Calculated properties

Calculations on ThCo₂As₂ [No. 139] with r2SCAN yield a largest local moment of 1.15 μB, a saturation magnetisation μ_0M_s of 0.00 T, a magnitude of the spin polarisation of the Fermi-level density of states of 0.0 % and an energy change from FM to the most stable non-FM ordering of -29.9 meV per magnetic atom.